Formula, Symmetry, Case, Method, Result, measured
AgCuRb2Te2, "P-6m2, No. 187", at the lattice parameters of K2AgCuTe2, DFT-PBEsol, Debye temperature (elastic) 207.6 K, -
Ga2NiTa, "P4/mmm, No. 123", -, PET-OMat-S (machine-learned potential), wavenumber of the lowest-lying optical phonon at the Brillouin zone centre (negative if imaginary) 73.12 1/cm, -
Cu2O2Sr, "I41/amd, No. 141", "(100) biaxial strain, ε = +2%", DD-r2SCANH, calculated E_gap 3.45 eV, "unstrained Cu2O2Sr (tetragonal, I41/amd): band gap 3.3 eV (direct)"
MgPbTe4Zn2, "Amm2, No. 38", -, EV93, reciprocal of the direction-averaged inverse hole effective mass 0.562 m_0, -
LiS, P63/mmc, -, vdW-DF3-opt1, calculated E_gap 1.07 eV, -
Ag2SbGaSe4, C2, -, DFT (r2SCAN), lattice parameter a 8.617 Å; cell length b 12.01 Å; cell length c 6.093 Å; ρ_calc 5.385 g/cm³; mean distance to the closest neighbouring atom 2.529 Å, -
Al2Au3PdZr2, "P3m1, No. 156", -, hybrid DFT (HSE06), average volume per atom 18.0 A^3/atom, -
Fe3PtSi4, "R3, No. 146", -, DFT-PBEsol, average volume per atom 11.6 A^3/atom, -